Compound, System, Method, Remark, Result
W(110) (clean surface), "surface W atom (bonded to H and 10 W, and to S of the adsorbate; 0.1 Å above the adsorbate-free surface's top heavy atom) beside the adsorbed product of the step EtSH → SEt* + H* (EtSH dissociates at a bond to H), adsorbate coverage of 0.88 per nm²", RPBE ΔSCF on r2SCAN+rVV10 geometries, "its lab check passed, but had no case like this; the product may have lower forms", "W 4f7/2 BE (vs. E_F, one-point calibration to experiment) 31.30 eV; XPS chemical shift of W 4f7/2 from the substrate component -0.09 eV"
monoclinic HfO2(010) between W(110) electrodes, W atom (bonded to 10 W at 2.58 to 3.17 Å and 1 Hf at 2.92 Å; in the electrode's outer plane) in a stack, LAK ΔSCF on r2SCAN geometries, atoms' shifts narrowly missed their lab check; one small model of the interface, "W 4f7/2 BE (vs. E_F, calibrated to one measured line) 30.40 eV; W 4f core-level shift relative to the mean binding energy inside the electrode -0.68 eV"